Computed values

Q: What does PBEsol+D3(BJ) give for a sulfur-for-chlorine substitution (S_Cl) in lithium chloride (LiCl) in Immm, no. 71 (+1.5% biaxial strain in the (110) plane, 1/27 doping)?
A: The net spin moment of the cell is 1 μB and the largest spin moment on one atom is 0.508 μB.

Task: estimate the DFT (LDA) result for a tellurium-for-bromine substitution (Te_Br) (site 3 of 3) in niobium tetrabromide (NbBr₄) in C2/m, no. 12 (4.17% Te substitution) (remark: doubtful: the moment doesn't fit the electron count, so bands are partly filled on this k-mesh).
Answer: net spin moment of the cell 0.880 μB and largest spin moment on one atom 0.559 μB

Q: What does DFT (LDA) give for a cadmium-for-aluminum substitution (Cd_Al) in Sc₂InAlN₄ in Pmm2, no. 25 (1 out of 4) (remark: doubtful)?
A: The net spin moment of the cell is 0.403 μB and the largest spin moment on one atom is 0.076 μB.

Task: estimate the PBE+D3(BJ) result for a neutral molybdenum vacancy (V_Mo) in 2H-molybdenum disulfide in P6₃/mmc, no. 194 (cell size N_atoms = 24) (remark: doubtful: the moment doesn't fit the electron count, so bands are partly filled on this k-mesh).
Answer: net spin moment of the cell 1.837 μB and largest spin moment on one atom 0.236 μB